Calculated properties

Formula	Space group	System	lab value	Functional	Result
monoclinic Ca1 O11 V4	C2/m	-	-	DFT-r2SCAN	theoretical least direct gap 2.61 eV
tetragonal B1 C2 P1	I-42d	-	-	evGW0 from r2SCAN	least direct gap by evGW0 2.81 eV
orthorhombic K2 Ni1 Te2	Immm	-	-	r2SCAN+rVV10	shear modulus 10 GPa; Young's modulus 27 GPa
rhombohedral Bi2 Ge3 Pt4 Te3	R3	-	-	r2SCAN+rVV10	theoretical band gap 0.00 eV
orthorhombic Al2 B2 Si1	Pnma	-	-	DFT-r2SCAN	net moment 0.00 μB per atom
Sc6S5	C2/m	-	-	linear response in r2SCAN	electron-phonon coupling λ 0.36
Si3B2C6	R-3c	(01-12) surface	-	DFT-r2SCAN	surface energy 2.02 J/m²
NaCuSb2	Pna21	temperature: 300	-	Boltzmann equation in r2SCAN	mean lattice thermal conductivity at 300 K by the Boltzmann equation in r2SCAN 1.01 W/(m K); lattice thermal conductivity in its worst direction at 300 K by the Boltzmann equation in r2SCAN 0.79 W/(m K); ratio of the best direction's lattice thermal conductivity to the worst's at 300 K by the Boltzmann equation in r2SCAN 1.52; mean width of the phonons, as a share of their frequency, at 300 K by the Boltzmann equation in r2SCAN 3.28 %; share of the lattice thermal conductivity that is tunnelling between modes at 300 K by the Boltzmann equation in r2SCAN 14.36 %
YRu2GeC	Cmcm	spin-orbit: if heavy	-	DFT-r2SCAN	phonon-limited resistivity at 300 K along the best direction in r2SCAN, with any correction for spin-orbit coupling 35.44 μΩ cm; ratio of the highest to the lowest resistivity by direction in r2SCAN, with any correction for spin-orbit coupling 1.70; phonon-limited resistivity at 77 K by Ziman's formula in r2SCAN, with any correction for spin-orbit coupling 6.59 μΩ cm; rise of the phonon-limited resistivity with temperature at 300 K in r2SCAN, with any correction for spin-orbit coupling 0.382 % per K; Drude lifetime of the electrons at 300 K in r2SCAN, with any correction for spin-orbit coupling 9.5 fs; plasma energy in r2SCAN, with any correction for spin-orbit coupling 3.38 eV
AgGeSbO5	Pna21	-	-	DFT-r2SCAN	bulk modulus 69 GPa
orthorhombic Ba3 Sn1 Te1	Pnma	-	-	DFT-r2SCAN	energy of formation -1.12 eV per atom
orthorhombic Cl4 Hg1 Na2	Pbam	without spin polarization	-	r2SCAN+rVV10	density 3.94 g/cm³; cohesive energy 2.75 eV/atom
TiBeSi	Pnma	-	-	DFT-r2SCAN	volume 12.3 Å³ per atom
orthorhombic Ca1 O4 Sc2	Pnma	-	-	DFT-r2SCAN	electronic permittivity by r2SCAN 4.21
trigonal Al13 N14 Sc1	P3	-	-	a fit to the RPA's screening (on r2SCAN's bands)	inverse range of the screening 1.38 Å⁻¹
In5AsP4	Cmc21	-	-	r2SCAN+rVV10	net moment 0.00 μB per atom
tetragonal O5 V2	P4₂/m	-	O5 V2 (Pmmn): bulk modulus = 50 GPa	r2SCAN+U	bulk modulus 74 GPa
orthorhombic Cl4 K1 Mg1 Rb1	Pnma	-	-	DFT-r2SCAN	theoretical band gap 5.80 eV
orthorhombic Ag1 Ga1 Te2	Pna2₁	temperature: 300	Ag1 Ga1 Te2 (chalcopyrite, I-42d): thermal conductivity = 1 W/(m K) (300 K)	DFT-r2SCAN	lattice thermal conductivity along c at 300 K by the Boltzmann equation in r2SCAN 1.63 W/(m K)
orthorhombic Cd2 I1 P1	P2₁2₁2₁	-	-	DFT-r2SCAN	energy of formation -0.39 eV per atom
orthorhombic Ag3 As1 Se4	Pmn2₁	-	-	r2SCAN+rVV10	volume 24.6 Å³ per atom
tetragonal Co1 Ni1 Si4	P4/mmm	(100) surface, without spin polarization	-	DFT-r2SCAN	surface energy 1.75 J/m²
monoclinic Al1 Gd1 Nb2 O6	C2/m	-	-	DFT-r2SCAN	shear modulus 100 GPa; Young's modulus 249 GPa
hexagonal Be1 Si1 Ta1	P6₃/mmc	(10-12) surface	-	DFT-r2SCAN	surface energy 1.31 J/m²